Relaxed structures from a DFT study of Ga on Al's site near the interface of amorphous Al2O3 on amorphous InGa3Zn2O8

They can include metastable forms and reference structures, such as a clean host or a free molecule. Learned potentials proposed many of the starting structures, and made any amorphous part.

A periodic cell (Al51Ga31In10O158Zn20, charge +2), relaxed in r2SCAN:
270
Lattice="11 0 0 0 11 0 0 0 25.3497" pbc="T T T"
Ga 8.364 3.875 0.22
O 7.871 9.377 0.24
O 0.291 9.906 0.296
In 2.507 3.89 0.431
Zn 7.569 0.332 0.736
Zn 3.596 0.676 0.701
O 5.591 7.152 0.687
Ga 5.534 5.206 0.978
Ga 3.409 7.311 1.039
Ga 9.589 9.092 0.952
O 5.777 3.19 1.215
O 3.673 5.444 1.195
O 8.931 5.446 1.154
O 1.505 7.723 1.232
In 10.972 6.183 1.273
O 8.993 2.81 1.605
O 2.977 2.29 1.689
Zn 10.942 2.867 1.707
O 3.295 10.101 1.75
O 0.365 0.984 1.776
Zn 1.441 9.717 1.921
O 8.986 10.556 2.147
O 6.267 0.348 2.192
O 0.757 4.471 2.365
O 9.854 7.786 2.351
Ga 6.031 2.092 2.629
O 5.999 5.508 2.812
Zn 8.288 6.401 2.761
O 3.933 7.806 2.799
O 7.234 8.001 3.048
Ga 10.288 0.378 3.175
Zn 8.704 3.668 3.267
Ga 5.617 7.28 3.361
Ga 2.808 2.014 3.468
Ga 3.853 9.874 3.471
In 7.286 10.008 3.474
O 0.375 9.828 3.617
O 4.636 2.535 3.87
O 7.28 2.463 3.937
Zn 4.748 4.559 3.888
O 0.944 6.719 3.912
Ga 10.701 8.073 3.978
Ga 1.256 4.824 4.112
O 2.856 0.351 4.151
O 10.009 1.866 4.285
O 8.722 5.241 4.291
Zn 2.777 7.155 4.333
O 5.423 9.762 4.41
O 1.764 2.976 4.597
O 3.128 5.24 4.743
O 8.659 10.684 4.925
O 2.966 8.92 5.056
Zn 1.6 10.344 5.146
Ga 8.3 1.527 5.206
O 5.207 7.238 5.2
Ga 5.465 2.443 5.575
O 5.877 4.257 5.615
O 10.029 7.995 5.657
Zn 10.704 2.893 5.872
O 0.51 4.701 5.864
Ga 4.634 8.872 6.002
O 6.647 1.151 6.117
In 7.793 4.96 6.174
Zn 4.758 5.848 6.368
O 8.746 2.88 6.489
In 2.425 3.849 6.571
Zn 10.735 6.332 6.611
In 9.115 9.578 6.693
O 0.543 10.299 6.698
O 4.034 2.44 6.755
O 4.542 10.463 7.018
O 7.08 9.159 7.21
O 0.943 2.449 7.447
Ga 6.326 10.819 7.408
O 9.145 5.76 7.465
O 1.33 7.055 7.478
O 6.28 6.015 7.604
Zn 1.497 0.58 7.783
O 3.656 5.107 7.751
O 4.217 8.057 7.798
Ga 0.845 8.753 7.778
O 8.829 0.261 8.062
Ga 4.441 1.911 8.463
In 8.033 2.23 8.466
O 10.106 8.876 8.486
O 6.13 1.183 8.711
Zn 2.899 6.746 8.703
Ga 3.859 9.801 8.699
In 6.187 7.828 8.786
O 3.141 0.742 8.915
Ga 5.405 4.834 8.924
O 2.021 9.539 8.903
O 7.114 4.045 9.009
Ga 0.357 2.749 9.222
Zn 8.778 5.162 9.261
O 9.63 3.243 9.506
O 5.504 9.709 9.633
O 0.238 0.882 9.706
O 4.507 3.299 9.664
O 1.637 3.962 9.778
Ga 9.586 10.923 9.761
O 4.871 6.312 9.942
O 7.81 7.243 9.942
Ga 9.516 7.909 9.932
O 10.141 6.24 10.299
Zn 1.895 0.065 10.384
O 8.211 1.004 10.545
Zn 6.306 0.242 10.576
O 2.19 6.949 10.625
Ga 3.084 3.349 10.818
O 9.782 9.48 10.988
In 0.809 5.427 11.142
O 3.014 9.831 11.306
O 2.445 1.771 11.526
In 9.14 2.579 11.646
Zn 7.808 6.31 11.745
Ga 4.397 6.393 11.737
O 0 3.535 11.942
Ga 2.211 8.331 11.9
O 5.312 1.048 12.036
O 3.506 4.694 12.026
O 8.228 4.469 12.116
O 6.055 6.937 12.373
Zn 3.683 0.186 12.524
O 10.298 1.1 12.82
Ga 1.079 1.573 12.808
Ga 9.852 9.107 12.839
O 8.498 7.839 12.946
O 3.489 7.49 12.98
O 0.64 8.341 12.976
O 0.644 5.652 13.258
Ga 6.184 1.883 13.382
O 1.966 0.076 13.488
Ga 6.733 8.262 13.511
O 8.031 2.131 13.603
O 5.992 3.699 13.622
Al 0.068 4.062 13.655
Zn 4.114 4.155 13.747
O 6.588 10.059 13.748
Al 7.831 4.097 13.807
O 1.3 2.873 14.064
Al 0.732 7.064 14.252
O 9.733 10.034 14.42
Ga 9.46 0.954 14.575
O 9.565 4.036 14.569
O 7.513 5.624 14.749
Al 3.759 7.512 14.812
O 4.227 5.718 15.002
O 5.535 1.376 15.092
O 5.79 7.633 15.069
O 3.388 9.318 15.068
Al 2.022 10.484 15.122
O 2.109 6.8 15.266
O 10.362 7.296 15.299
Al 6.506 10.864 15.287
O 3.322 3.437 15.488
Al 5.903 5.804 15.596
Al 8.8 6.507 15.681
Al 1.493 2.515 15.833
O 8.098 0.385 15.9
O 10.575 1.908 15.878
Al 2.591 5.139 15.873
Al 9.984 9.005 15.919
O 2.339 0.957 16.027
O 0.711 9.666 16.041
Al 4.833 2.709 16.143
O 0.898 4.287 16.137
O 8.306 8.226 16.074
Al 9.891 3.583 16.372
O 5.878 4.132 16.436
O 5.784 9.83 16.495
Al 6.629 8.232 16.71
Al 4.115 9.391 16.695
O 9.044 5.195 16.878
O 8.182 2.881 16.959
O 4.119 7.68 16.991
O 6.736 6.39 17.158
Al 7.388 4.431 17.331
Al 8.075 1.218 17.47
O 4.415 1.958 17.645
O 2.735 5.325 17.619
O 2.98 10.206 17.654
O 1.653 2.518 17.802
Al 1.218 9.63 17.77
Al 2.793 1.034 17.909
Al 2.972 7.002 18.138
O 10.279 9.109 18.12
O 10.431 3.447 18.195
Al 1.283 4.335 18.199
O 6.643 0.632 18.334
O 1.501 7.97 18.254
O 6.931 8.559 18.443
O 9.458 0.808 18.501
O 0.991 0.19 18.616
Al 0.037 1.788 18.56
O 0.251 5.752 18.609
Al 7.32 6.85 18.91
Al 10.839 7.453 18.941
Ga 9.539 5.008 19.015
O 7.532 4.794 19.069
O 9.072 6.906 19.129
Al 5.238 1.579 19.197
Al 6.483 10.085 19.354
Al 9.549 10.236 19.358
O 3.512 0.953 19.659
O 4.851 9.352 19.71
O 3.571 6.826 19.776
O 1.962 4.247 20.02
O 6.042 2.921 20.147
O 6.059 6.468 20.111
O 8.043 10.047 20.247
O 0.555 1.884 20.285
Al 1.08 0.137 20.498
Al 6.216 4.713 20.523
O 5.804 0.466 20.624
O 2.235 9.751 20.624
Al 3.025 5.481 20.749
O 0.276 7.474 20.69
Al 4.98 7.819 20.666
Al 3.91 10.522 20.689
O 9.883 4.633 20.787
O 10.54 10.283 20.791
Al 1.418 3.043 21.226
O 4.442 4.618 21.39
Al 6.631 1.817 21.492
Al 0.136 5.778 21.608
Al 1.84 8.183 21.563
O 6.334 8.557 21.685
O 1.897 6.285 21.859
O 3.688 8.169 21.933
Al 7.704 9.569 21.923
O 8.315 2.312 21.988
O 7.255 4.873 22.038
O 2.79 2.425 22.231
Al 8.884 4.118 22.169
O 1.1 0.379 22.299
O 0.625 4.033 22.429
O 4.016 10.923 22.507
Al 10.718 10.173 22.622
Al 4.204 3.395 22.666
O 9.19 9.058 22.748
O 9.918 6.058 22.839
O 7.184 0.083 22.878
O 5.698 2.462 22.857
Al 2.574 0.82 23.057
O 0.907 8.811 23.059
O 5.085 6.384 23.435
Al 8.515 1.326 23.484
Al 6.671 5.763 23.465
Al 4.29 7.912 23.54
Al 9.336 7.484 23.591
Al 5.461 10.806 23.564
O 10.028 0.473 23.895
O 9.335 3.753 23.928
Al 0.1 3.994 24.078
O 7.659 7.112 24.063
O 5.467 9.138 24.172
O 4.096 3.505 24.427
O 2.163 0.569 24.717
O 2.953 7.999 24.674
Al 5.75 2.606 24.776
O 6.694 4.566 24.829
Al 1.127 8.39 24.817
O 5.17 0.875 24.927
O 7.583 1.922 24.88
O 0.97 5.186 25.029
O 10.338 7.716 25.036
O 0.562 2.613 25.095
Al 6.668 8.197 25.099
Al 0.452 0.763 25.249

A periodic cell (Al51Ga31In10O158Zn20, charge -1, net moment 1 μB), relaxed in r2SCAN:
270
Lattice="11 0 0 0 11 0 0 0 25.3497" pbc="T T T"
Ga 8.359 3.909 0.228
O 7.862 9.378 0.215
O 0.283 9.904 0.272
In 2.499 3.899 0.442
Zn 7.573 0.337 0.725
Zn 3.597 0.673 0.684
O 5.597 7.183 0.716
Ga 9.579 9.091 0.928
Ga 5.53 5.229 0.963
Ga 3.424 7.339 1.007
O 8.941 5.469 1.144
O 5.77 3.191 1.199
O 3.673 5.466 1.155
O 1.504 7.728 1.198
In 10.978 6.188 1.27
O 8.969 2.82 1.6
O 2.981 2.283 1.674
Zn 10.914 2.853 1.705
O 3.287 10.086 1.711
O 0.35 0.972 1.765
Zn 1.429 9.717 1.904
O 8.977 10.558 2.121
O 6.26 0.35 2.172
O 0.786 4.448 2.317
O 9.852 7.8 2.327
Ga 6.025 2.095 2.616
O 5.998 5.504 2.796
Zn 8.288 6.402 2.76
O 3.921 7.811 2.779
O 7.241 8.003 3.071
Ga 10.271 0.37 3.175
Zn 8.705 3.665 3.282
Ga 5.613 7.282 3.334
Ga 3.841 9.848 3.438
Ga 2.812 2.007 3.458
In 7.277 10.015 3.47
O 0.37 9.826 3.602
O 0.935 6.709 3.842
O 4.636 2.535 3.861
O 7.274 2.457 3.923
Zn 4.764 4.572 3.908
Ga 10.699 8.066 3.963
O 2.853 0.33 4.111
Ga 1.259 4.801 4.074
O 9.998 1.889 4.255
O 8.72 5.247 4.291
Zn 2.776 7.131 4.322
O 5.408 9.758 4.387
O 1.746 2.943 4.579
O 3.095 5.213 4.668
O 8.687 10.693 4.894
O 2.946 8.904 5.035
Zn 1.6 10.341 5.133
Ga 8.302 1.532 5.199
O 5.163 7.215 5.161
Ga 5.472 2.446 5.567
O 5.894 4.255 5.613
O 10.036 7.997 5.643
O 0.512 4.705 5.817
Zn 10.697 2.908 5.864
Ga 4.618 8.847 5.972
O 6.642 1.127 6.08
In 7.814 4.997 6.201
Zn 4.809 5.848 6.408
O 8.741 2.877 6.485
In 2.431 3.867 6.54
Zn 10.75 6.328 6.604
O 4.03 2.424 6.734
In 9.13 9.584 6.685
O 0.563 10.293 6.702
O 4.535 10.445 6.99
O 7.091 9.159 7.189
O 0.944 2.462 7.433
Ga 6.318 10.811 7.377
O 9.191 5.74 7.493
O 1.336 7.051 7.488
O 6.326 6.001 7.642
Zn 1.516 0.603 7.747
O 3.65 5.089 7.749
O 4.225 8.042 7.775
Ga 0.859 8.747 7.788
O 8.842 0.264 8.057
Ga 4.437 1.915 8.449
In 8.034 2.23 8.47
O 10.117 8.886 8.499
O 6.123 1.167 8.688
Zn 2.907 6.712 8.694
Ga 3.866 9.78 8.671
In 6.199 7.819 8.763
O 3.141 0.73 8.898
Ga 5.457 4.826 8.942
O 2.041 9.503 8.928
O 7.131 4.001 9.126
Ga 0.369 2.738 9.21
Zn 8.783 5.136 9.259
O 9.648 3.226 9.523
O 5.492 9.693 9.628
O 0.249 0.873 9.711
O 4.511 3.288 9.665
O 1.633 3.957 9.798
Ga 9.594 10.912 9.758
O 4.872 6.304 9.949
Ga 9.52 7.909 9.937
O 7.799 7.306 9.982
Zn 1.899 0.036 10.361
O 10.103 6.236 10.362
Zn 6.307 0.23 10.554
O 8.21 0.983 10.555
O 2.184 6.936 10.643
Ga 3.091 3.347 10.815
O 9.808 9.474 11.009
In 0.796 5.417 11.149
O 3.005 9.829 11.336
O 2.457 1.765 11.532
In 9.134 2.58 11.636
Zn 7.829 6.304 11.73
Ga 4.409 6.39 11.737
Ga 2.209 8.319 11.907
O 5.323 1.036 12.041
O 0.002 3.52 11.969
O 3.518 4.688 12.035
O 8.238 4.465 12.144
O 6.067 6.911 12.396
Zn 3.672 0.204 12.516
O 10.292 1.092 12.832
Ga 1.072 1.572 12.795
Ga 9.857 9.104 12.853
O 3.5 7.488 12.989
O 8.509 7.826 12.981
O 0.647 8.338 13.006
O 0.64 5.646 13.279
Ga 6.189 1.873 13.385
O 1.963 0.085 13.505
Ga 6.741 8.245 13.518
O 8.031 2.123 13.624
O 5.994 3.687 13.649
Al 0.073 4.054 13.678
Zn 4.117 4.149 13.751
Al 7.833 4.09 13.82
O 6.591 10.043 13.763
O 1.305 2.857 14.069
Al 0.728 7.059 14.271
O 9.73 10.027 14.443
Ga 9.461 0.947 14.581
O 9.564 4.028 14.586
O 7.51 5.617 14.763
Al 3.763 7.512 14.816
O 4.227 5.714 15.012
O 5.534 1.367 15.102
O 5.787 7.627 15.082
O 3.393 9.315 15.087
Al 2.031 10.487 15.133
O 2.114 6.802 15.273
O 10.364 7.292 15.326
Al 6.504 10.854 15.296
O 3.327 3.435 15.494
Al 5.901 5.801 15.607
Al 8.796 6.507 15.693
Al 1.497 2.519 15.836
O 8.092 0.379 15.909
O 10.575 1.905 15.891
Al 2.59 5.138 15.878
Al 9.987 9.003 15.949
O 2.341 0.965 16.035
O 0.717 9.669 16.043
Al 4.833 2.703 16.15
O 0.903 4.288 16.114
O 8.301 8.224 16.085
Al 9.883 3.578 16.38
O 5.872 4.13 16.451
O 5.78 9.822 16.502
Al 6.626 8.226 16.725
Al 4.114 9.381 16.722
O 9.03 5.187 16.88
O 8.17 2.876 16.965
O 4.119 7.671 17.012
O 6.732 6.387 17.165
Al 7.382 4.428 17.345
Al 8.061 1.214 17.478
O 2.737 5.322 17.622
O 2.97 10.214 17.649
O 4.413 1.957 17.654
O 1.656 2.533 17.803
Al 1.218 9.634 17.773
Al 2.788 1.038 17.915
O 10.276 9.12 18.104
O 10.428 3.448 18.187
Al 1.276 4.354 18.216
Al 2.964 6.997 18.157
O 1.5 7.976 18.242
O 6.632 0.623 18.333
O 9.458 0.816 18.491
Al 0.034 1.797 18.549
O 0.235 5.767 18.539
O 6.925 8.556 18.453
O 0.985 0.203 18.602
Al 7.317 6.851 18.926
Ga 9.546 5.038 18.998
Al 10.846 7.448 18.96
O 7.531 4.795 19.075
O 9.063 6.92 19.12
Al 5.235 1.566 19.209
Al 9.549 10.246 19.348
Al 6.47 10.073 19.384
O 3.505 0.945 19.663
O 4.819 9.362 19.661
O 3.542 6.831 19.796
O 1.943 4.272 20.034
O 6.048 2.917 20.138
O 6.035 6.461 20.097
O 8.052 10.077 20.231
O 0.556 1.896 20.271
Al 1.072 0.149 20.492
Al 6.202 4.713 20.525
O 5.811 0.469 20.626
O 2.198 9.75 20.596
O 0.289 7.479 20.683
Al 4.99 7.846 20.657
Al 3.875 10.484 20.681
O 9.905 4.655 20.759
Al 3.01 5.498 20.798
O 10.529 10.315 20.782
Al 1.4 3.059 21.224
O 4.439 4.603 21.371
Al 6.644 1.824 21.491
Al 1.827 8.154 21.54
Al 0.159 5.822 21.591
O 6.339 8.585 21.632
O 1.915 6.262 21.948
O 3.682 8.228 21.902
Al 7.697 9.572 21.898
O 8.322 2.344 21.985
O 7.256 4.889 22.031
O 2.777 2.442 22.226
Al 8.918 4.193 22.175
O 1.096 0.392 22.289
O 0.576 4.009 22.43
O 4.006 10.941 22.486
Al 10.713 10.174 22.605
Al 4.198 3.405 22.662
O 9.183 9.059 22.729
O 5.697 2.478 22.846
O 9.876 6.046 22.799
O 7.185 0.099 22.858
Al 2.569 0.833 23.047
O 0.902 8.822 23.042
O 5.064 6.382 23.417
Al 8.516 1.349 23.472
Al 6.641 5.776 23.45
Al 4.283 7.907 23.498
Al 5.457 10.8 23.537
Al 9.318 7.48 23.569
O 10.023 0.478 23.88
O 9.325 3.765 23.941
O 7.644 7.117 24.049
Al 0.092 3.981 24.084
O 5.448 9.143 24.161
O 4.083 3.495 24.422
O 2.951 8.013 24.643
O 2.155 0.572 24.703
Al 5.746 2.606 24.767
O 6.688 4.581 24.823
Al 1.125 8.389 24.791
O 5.161 0.875 24.897
O 7.573 1.921 24.866
O 0.961 5.183 25.015
O 10.334 7.713 25.004
O 0.55 2.603 25.094
Al 6.647 8.202 25.083
Al 0.445 0.758 25.24

A periodic cell (Al51Ga31In10O158Zn20), relaxed in r2SCAN:
270
Lattice="11 0 0 0 11 0 0 0 25.3497" pbc="T T T"
Ga 8.354 3.906 0.243
O 7.856 9.379 0.233
O 0.273 9.909 0.29
In 2.503 3.904 0.445
Zn 7.554 0.331 0.728
Zn 3.59 0.677 0.684
O 5.608 7.195 0.757
Ga 9.574 9.091 0.938
Ga 5.532 5.236 0.97
Ga 3.416 7.342 1.015
O 5.776 3.191 1.213
O 3.674 5.471 1.166
O 8.935 5.464 1.172
O 1.498 7.73 1.207
In 10.968 6.192 1.266
O 8.964 2.82 1.623
O 2.978 2.288 1.682
Zn 10.911 2.865 1.708
O 3.281 10.101 1.729
O 0.347 0.984 1.772
Zn 1.428 9.711 1.909
O 8.969 10.554 2.146
O 6.26 0.35 2.191
O 0.77 4.46 2.337
O 9.85 7.797 2.338
Ga 6.025 2.095 2.627
O 5.995 5.503 2.81
Zn 8.287 6.402 2.784
O 3.909 7.819 2.789
O 7.245 7.995 3.123
Ga 10.274 0.376 3.171
Zn 8.68 3.675 3.29
Ga 5.604 7.285 3.327
Ga 2.81 2.009 3.463
Ga 3.835 9.856 3.453
In 7.273 10.012 3.484
O 0.365 9.83 3.607
O 4.634 2.539 3.871
Zn 4.76 4.574 3.915
O 0.937 6.715 3.877
O 7.265 2.45 3.951
Ga 10.698 8.07 3.97
O 2.85 0.34 4.131
Ga 1.252 4.809 4.087
O 9.998 1.863 4.284
O 8.71 5.237 4.321
Zn 2.781 7.134 4.342
O 5.402 9.766 4.401
O 1.741 2.942 4.587
O 3.093 5.206 4.683
O 8.657 10.681 4.932
O 2.934 8.915 5.048
Zn 1.588 10.35 5.135
Ga 8.302 1.522 5.219
O 5.132 7.22 5.16
Ga 5.482 2.447 5.568
O 5.894 4.258 5.629
O 10.024 7.996 5.645
O 0.512 4.695 5.834
Zn 10.701 2.901 5.869
Ga 4.605 8.853 5.981
O 6.644 1.138 6.116
In 7.803 4.986 6.23
Zn 4.794 5.856 6.411
O 8.752 2.859 6.509
In 2.434 3.859 6.536
Zn 10.741 6.325 6.601
O 4.039 2.432 6.737
In 9.122 9.576 6.702
O 0.533 10.295 6.69
O 4.529 10.447 6.999
O 7.085 9.163 7.206
O 0.953 2.448 7.443
Ga 6.305 10.809 7.398
O 9.191 5.73 7.502
O 1.349 7.049 7.45
O 6.308 6.016 7.646
O 3.637 5.088 7.75
Zn 1.502 0.574 7.767
O 4.21 8.047 7.796
Ga 0.853 8.735 7.758
O 8.848 0.249 8.094
Ga 4.438 1.922 8.451
In 8.038 2.219 8.493
O 10.118 8.83 8.469
O 6.122 1.174 8.702
Zn 2.882 6.702 8.706
Ga 3.855 9.787 8.682
In 6.182 7.825 8.775
O 3.144 0.74 8.896
Ga 5.445 4.832 8.939
O 2.015 9.546 8.881
O 7.125 4.003 9.072
Ga 0.372 2.739 9.211
Zn 8.775 5.133 9.272
O 9.655 3.228 9.54
O 5.496 9.712 9.62
O 0.247 0.878 9.717
O 4.503 3.298 9.662
O 1.615 3.959 9.817
Ga 9.585 10.944 9.802
Ga 9.513 7.906 9.925
O 4.861 6.301 9.96
O 7.787 7.322 9.977
Zn 1.906 0.046 10.364
O 10.068 6.231 10.387
Zn 6.3 0.246 10.565
O 8.206 1.018 10.57
O 2.105 6.931 10.609
Ga 3.083 3.349 10.82
O 9.801 9.48 10.988
In 0.753 5.396 11.193
O 3.012 9.804 11.292
O 2.453 1.748 11.498
In 9.166 2.605 11.675
Zn 7.854 6.319 11.735
Ga 4.444 6.371 11.76
Ga 2.203 8.299 11.877
O 5.314 1.032 12.046
O 3.533 4.68 12.036
O 0.012 3.534 12.063
O 8.204 4.465 12.118
O 6.088 6.916 12.401
Zn 3.674 0.171 12.508
O 10.29 1.05 12.797
Ga 1.065 1.549 12.763
Ga 9.866 9.123 12.845
O 3.501 7.484 12.961
O 8.518 7.846 12.966
O 0.644 8.347 12.982
O 0.677 5.659 13.293
Ga 6.191 1.869 13.389
O 1.965 0.05 13.473
Ga 6.753 8.254 13.527
O 8.035 2.115 13.61
O 5.993 3.682 13.648
Al 0.174 4.071 13.839
Zn 4.112 4.131 13.759
Al 7.832 4.102 13.809
O 6.592 10.051 13.762
O 1.392 2.787 14.025
Al 0.732 7.084 14.267
O 9.729 10.033 14.439
Ga 9.459 0.949 14.569
O 9.545 4.026 14.568
O 7.505 5.631 14.753
Al 3.767 7.521 14.797
O 4.219 5.72 14.993
O 5.536 1.371 15.104
O 5.781 7.634 15.077
O 3.408 9.321 15.078
Al 2.038 10.485 15.116
O 2.12 6.841 15.271
O 10.362 7.303 15.318
Al 6.503 10.856 15.3
O 3.33 3.444 15.507
Al 5.894 5.808 15.601
Al 8.796 6.514 15.684
Al 1.532 2.522 15.8
O 0.863 4.311 15.841
Al 2.563 5.156 15.843
O 8.092 0.388 15.907
O 10.578 1.916 15.861
Al 9.986 9.011 15.948
O 2.35 0.959 16.027
O 0.722 9.671 16.03
O 8.298 8.231 16.076
Al 4.839 2.71 16.153
Al 9.863 3.581 16.356
O 5.872 4.14 16.447
O 5.781 9.823 16.506
Al 6.628 8.23 16.727
Al 4.115 9.375 16.722
O 9.032 5.197 16.873
O 8.171 2.887 16.968
O 4.117 7.665 17.016
O 6.731 6.393 17.163
Al 7.381 4.444 17.343
Al 8.058 1.222 17.475
O 2.672 5.316 17.592
O 2.976 10.214 17.648
O 4.415 1.965 17.654
O 1.662 2.582 17.753
Al 1.222 9.643 17.761
Al 2.79 1.043 17.901
Al 2.948 6.992 18.147
O 10.277 9.138 18.097
O 10.456 3.472 18.153
O 1.493 7.984 18.24
O 6.633 0.634 18.336
Al 1.304 4.349 18.335
O 9.462 0.832 18.482
Al 0.036 1.808 18.519
O 6.927 8.562 18.455
O 1.001 0.23 18.577
O 0.251 5.765 18.574
Al 7.319 6.858 18.926
Ga 9.545 5.046 18.991
Al 10.847 7.46 18.963
O 7.534 4.805 19.075
O 9.068 6.928 19.106
Al 5.233 1.58 19.212
Al 9.545 10.26 19.343
Al 6.469 10.082 19.38
O 3.497 0.961 19.661
O 4.819 9.371 19.663
O 3.539 6.816 19.783
O 6.045 2.929 20.148
O 1.975 4.263 20.071
O 6.038 6.469 20.101
O 0.571 1.92 20.241
O 8.05 10.089 20.231
Al 1.081 0.169 20.476
Al 6.207 4.723 20.535
O 5.802 0.479 20.629
O 2.202 9.765 20.6
O 0.282 7.499 20.688
Al 4.99 7.855 20.652
Al 3.881 10.503 20.678
O 9.904 4.663 20.756
Al 3.023 5.516 20.831
O 10.535 10.335 20.77
Al 1.4 3.047 21.253
O 4.45 4.621 21.402
Al 6.644 1.832 21.497
Al 1.821 8.169 21.543
Al 0.147 5.838 21.589
O 6.334 8.593 21.639
O 3.679 8.208 21.901
Al 7.695 9.579 21.897
O 8.323 2.352 21.995
O 7.258 4.897 22.042
O 1.9 6.27 21.955
O 2.784 2.447 22.247
Al 8.923 4.202 22.183
O 1.091 0.424 22.275
O 0.56 4.004 22.437
O 4.005 10.939 22.492
Al 10.714 10.192 22.594
Al 4.206 3.409 22.678
O 9.185 9.07 22.725
O 9.869 6.052 22.8
O 7.184 0.104 22.864
O 5.701 2.478 22.86
O 0.904 8.846 23.047
Al 2.567 0.831 23.05
Al 8.514 1.352 23.478
Al 6.643 5.78 23.462
O 5.066 6.391 23.466
Al 4.279 7.914 23.503
Al 5.457 10.802 23.542
Al 9.315 7.491 23.568
O 10.025 0.485 23.884
O 9.322 3.777 23.958
Al 0.089 3.982 24.094
O 7.645 7.124 24.06
O 5.443 9.147 24.172
O 4.09 3.497 24.439
O 2.148 0.565 24.705
O 2.947 8.023 24.654
Al 5.749 2.605 24.78
O 6.689 4.587 24.84
Al 1.12 8.401 24.795
O 5.165 0.873 24.911
O 7.577 1.923 24.881
O 0.961 5.183 25.025
O 10.331 7.718 25.007
O 0.55 2.607 25.106
Al 6.641 8.203 25.09
Al 0.44 0.762 25.245
